Task: estimate the rev-vdW-DF2//r²SCAN+rVV10 result for the reaction IiPr → C9H15N2* + H* (by C-H scission; IiPr = 1,3-diisopropylimidazol-2-ylidene) on clean Ru(0001) surface (1.01 nm² cell) (remark: r2SCAN+rVV10 missed its lab check on barriers; crowded by its periodic images).
Answer: surface reaction barrier starting from the adsorbed state 0.63 eV and apparent barrier (transition state vs. separated reactants) -2.17 eV

Task: estimate the ωB97M-V//r²SCAN+rVV10 result for the etch step (*Ge)2Ge(OH)2 + H2O(g) + H2O(g) → (*Ge)Ge(OH)3 + *GeH + H2O(g) (H2O breaking the Ge-Ge back bond, with a second H2O as the proton's relay; once the site has reacted with 1 H2O) on H-terminated Si0.5Ge0.5(100)-(2×1) surface with one H per dimer atom (1.22 nm² cell) (remark: r2SCAN+rVV10 missed its lab check on barriers; a lower path may exist; one random arrangement of the alloy).
Answer: E(TS) − E(adsorbed state) 2.44 eV, energy of the transition state relative to the isolated reactants 1.41 eV and reverse activation energy from the adsorbed products 1.65 eV

Q: What does HSE06-D3(BJ)//r²SCAN+rVV10 with a ωB97M-V cluster correction give for the etch step (*O)Si(CH3)3 + H2O(g) → *OH + Si(CH3)3(OH)(g) (H2O breaking the last Si-O back bond) on α-cristobalite SiO2(101) slab terminated by 4.9 single Si–OH groups per nm² of surface (1.63 nm² cell) (remark: r2SCAN+rVV10 missed its lab check on barriers)?
A: The E_act (adsorbed reactants → TS) is 1.76 eV, the E(TS) − E(separated reactants) is 1.13 eV and the reverse activation energy relative to the adsorbed products is 1.55 eV.

Task: estimate the r²SCAN+rVV10 result for the reaction SiH2(g) + H* → SiH3* (insertion in a surface bond) at a surface Si atom on hydrogen-terminated Si(110) surface (1.25 nm² cell) (remark: not checked against measurements; no saddle was found; the barrier from the intact adsorbed state is unknown).
Answer: barrier height with respect to the start of the path 0.00 eV

Q: What does ωB97M-V//r²SCAN+rVV10 give for the reaction Mo(C6H6)* + H2 → MoH(C6H6)* + H* (with that H on an atom that held the fragment, with further changes of bonds) on amorphous Si3N4 with 4.3 NH2 and 4.3 NH per nm², carrying the product of Mo(C6H6)2 → Mo(C6H6)* + C6H6 (1.16 nm² cell) (remark: not checked against measurements; a lower path may exist; includes a rearrangement of the surface; its edge-sharing tetrahedra may be unusually reactive; one patch of a glass that a learned potential made; the adsorbed molecule has a nearly broken bond; the precursor's own reaction is doubtful; the slab has a lower form)?
A: The surface reaction barrier starting from the adsorbed state is 1.80 eV.

Q: What does optB88-vdW//r²SCAN+rVV10 give for the reaction Ru(PhEt)(Et-chd) → Ru(PhEt)* + Et-chd (Ru(PhEt)(Et-chd) = (1-ethyl-1,4-cyclohexadiene)(ethylbenzene)ruthenium) on AlN(0001) with every outermost Al atom capped, 75% by NH2 and 25% by NH3 (1.00 nm² cell) (remark: r2SCAN+rVV10 missed its lab check on barriers; a lower path may exist; crowded by its periodic images; from a constrained structure, not a true saddle; the polar slab has an unscreened field)?
A: The surface reaction barrier starting from the adsorbed state is 2.11 eV.

Q: What does ωB97M-V//r²SCAN+rVV10 give for the reaction O-H* + Ru(C6H6)(chd) → O-Ru(C6H6)(chd·H)* (Ru(C6H6)(chd) = (benzene)(1,3-cyclohexadiene)ruthenium) on non-crystalline HfO2 with 6.7 surface OH groups per square nanometer (1.19 nm² cell) (remark: r2SCAN+rVV10 missed its lab check on barriers; a lower path may exist; one patch of a glass that a learned potential made)?
A: The surface reaction barrier starting from the adsorbed state is 1.22 eV and the apparent barrier (transition state vs. separated reactants) is -0.18 eV.

Q: What does r²SCAN+rVV10 give for the reaction O-InMe2* + H2O → O-InMe(OH)* + CH4 (co-reactant's ligand exchange; following O-H* + InMe3 → O-InMe2* + CH4; the grafted In is bonded to one O and one OH of the surface) on hydroxylated wurtzite ZnO(0001) (5.6 bridging OH nm⁻²) (1.08 nm² cell) (remark: this method missed its lab check on barriers; the polar slab has an unscreened field)?
A: The barrier height referenced to the adsorbed state is 1.06 eV, the apparent activation energy (TS relative to the separated reactants) is -0.15 eV and the reverse activation energy from the adsorbed products is 1.44 eV.

Q: What does r²SCAN+rVV10 give for the reaction MoO2Cl* + H2 → MoHO2* + HCl on TiN(111), with a full layer of O in the places of the next N, and H on one O in three, carrying the product of O-H* + MoO2Cl2 → O-MoO2Cl* + HCl (0.93 nm² cell) (remark: not checked against measurements; a structure isn't fully relaxed; includes a surface proton's move)?
A: The surface reaction barrier starting from the adsorbed state is 1.71 eV.

Q: What does rev-vdW-DF2//r²SCAN+rVV10 give for the reaction BuPO3H2 → C4H10O3P* + H* (by C-H scission; BuPO3H2 = butylphosphonic acid) on bare Cu(111) (1.48 nm² cell) (remark: r2SCAN+rVV10 missed its lab check on barriers)?
A: The surface reaction barrier starting from the adsorbed state is 1.62 eV and the apparent barrier (transition state vs. separated reactants) is 0.59 eV.

Task: estimate the r²SCAN+rVV10 result for the reaction B2H6(g) → BH3* + BH3(g) (dissociative adsorption; one BH3 stays on the Si atom) at the two atoms of one dimer (bare Si and bare P) on otherwise H-covered Si(001)-2×1 (2.36 nm² cell) (remark: this method missed its lab check on barriers; a lower path may exist; no saddle was found).
Answer: barrier height referenced to the adsorbed state 1.36 eV and maximum uphill energy along the full pathway through desorption, from any state to any later one 1.36 eV

Q: What does rev-vdW-DF2//r²SCAN+rVV10 give for the etch step *TiF2 + HF(g) → *TiF2-F + H (on 1 O) (HF splitting its H-F bond) on fluorinated rutile TiO2(110), with 5.2 terminal F and 5.2 bridging F per nm² (at a site where one Ti atom starts bonded to O at 1.86, O at 1.90, O at 1.90, O at 2.02, F at 1.97, F at 1.97 Å, 1.15 nm² cell) (remark: not checked against measurements; sensitive to the slab's thickness; the surface is metastable, as it has a lower form)?
A: The E(TS) − E(adsorbed state) is 1.18 eV, the energy of the transition state relative to the isolated reactants is 0.98 eV, the energy barrier for the back reaction is 0.38 eV and the overall energy barrier (largest energy rise from any state to any later state) is 1.18 eV.

Q: What does r²SCAN+rVV10 give for the ligand transfer F* + AlCl(CH3)2 → CH3* + AlFCl(CH3), which hands CH3 to the added Al atom (originally bonded to 5 F) on α-AlF3(01-12) with one added AlF3 unit (1.92 nm² cell) (remark: this method missed its lab check on barriers; a higher saddle may lie on the way; the barrier may be largely the molecule's release from another site)?
A: The E(TS) − E(adsorbed state) is 1.92 eV, the energy of the transition state relative to the isolated reactants is -0.35 eV, the reverse activation energy from the adsorbed products is 0.12 eV and the effective activation energy Ea,eff (largest uphill climb from any state to a later one, desorption included) is 2.12 eV.

Task: estimate the HSE06-D3(BJ)//r²SCAN+rVV10 result for the reaction O-H* + O-SiMe2(NMe2)* → (O)2SiMe2* + HNMe2 (later ligand exchange; following O-H* + SiMe2(NMe2)2 → O-SiMe2(NMe2)* + HNMe2; the grafted Si is bonded to one O of the surface) on hydroxylated α-Al2O3(0001) surface (15.3 bridging OH nm⁻²) (1.37 nm² cell) (remark: r2SCAN+rVV10 missed its lab check on barriers).
Answer: energy barrier 1.05 eV and reverse activation energy from the adsorbed products 1.03 eV

Q: What does r²SCAN+rVV10 give for the etch step HBr(g) → Br (on 1 Ga) + H (on 1 As) (HBr splitting its H-Br bond, starting over Ga and As) on clean GaAs(110) surface (1.35 nm² cell) (remark: not checked against measurements; no saddle was found; the barrier from the intact adsorbed state is unknown)?
A: The activation barrier with respect to the path's initial configuration is 0.00 eV.

Task: estimate the RPBE//r²SCAN+rVV10 result for the reaction GeH3* → GeH2* + H* (decomposition of an adsorbed fragment; the group's H moves to a surface Ge atom that is bonded to its site, and its Ge atom bonds to a surface Ge atom that is bonded to its site) at neighbouring atoms of two dimers in one row (Ge-GeH3 and Ge-H) on otherwise clean Ge(001)-2×1 (2.56 nm² cell) (remark: r2SCAN+rVV10 missed its lab check on barriers; a state with two lone dangling bonds may have a lower, spin-polarized form).
Answer: energy barrier 0.60 eV and activation energy for the back reaction 0.24 eV

Q: What does RPBE//r²SCAN+rVV10 give for the etch step HF(g) → F (on 3 Re) + H (on 3 Re) (HF breaking its H-F bond) on clean Re(0001) surface (1.05 nm² cell) (remark: not checked against measurements)?
A: The E(TS) − E(adsorbed state) is 0.33 eV, the energy of the transition state relative to the isolated reactants is 0.38 eV, the energy barrier for the back reaction is 1.07 eV and the overall energy barrier (largest energy rise from any state to any later state) is 0.38 eV.

Q: What does r²SCAN+rVV10 give for the etch step *Zr + *OH + HF(g) → *Zr-F + H2O(g) (HF turning OH into H2O; once the site has reacted with 1 HF) on clean (001)-oriented slab of monoclinic ZrO2 (1.07 nm² cell) (remark: not checked against measurements; a barrierless path may exist; a lower path may exist; the surface is metastable, as it has a lower form)?
A: The E(TS) − E(adsorbed state) is 0.61 eV, the energy of the transition state relative to the isolated reactants is -0.32 eV and the reverse activation energy from the adsorbed products is 0.78 eV.

Q: What does HSE06-D3(BJ)//r²SCAN+rVV10 give for the ligand transfer F* + Hhfac → hfac* + HF, which hands hfac to a top Zr atom (originally bonded to 6 F) on β-ZrF4(100) slab (1.54 nm² cell) (remark: r2SCAN+rVV10 missed its lab check on barriers)?
A: The E(TS) − E(adsorbed state) is 0.63 eV, the energy of the transition state relative to the isolated reactants is -0.51 eV, the reverse activation energy from the adsorbed products is 0.37 eV and the effective activation energy Ea,eff (largest uphill climb from any state to a later one, desorption included) is 0.63 eV.

Task: estimate the optB88-vdW//r²SCAN+rVV10 result for the reaction O-H* + Ru(dmpd)2 → O-Ru(dmpd)* + Hdmpd (Ru(dmpd)2 = bis(2,4-dimethylpentadienyl)ruthenium) on OH-covered Cu2O(100) (5.6 bridging OH per nm²), a model for native Cu oxide (1.43 nm² cell) (remark: r2SCAN+rVV10 missed its lab check on barriers; the saddle may be that of another motion).
Answer: surface reaction barrier starting from the adsorbed state 1.07 eV and apparent barrier (transition state vs. separated reactants) 0.05 eV

Task: estimate the r²SCAN+rVV10 result for the reaction Mo(CO)6 → Mo(CO)5* + CO* on clean Mo(110) surface (1.12 nm² cell) (remark: this method missed its lab check on barriers; a higher saddle may lie on the way; the adsorbed molecule has a nearly broken bond).
Answer: surface reaction barrier starting from the adsorbed state 0.04 eV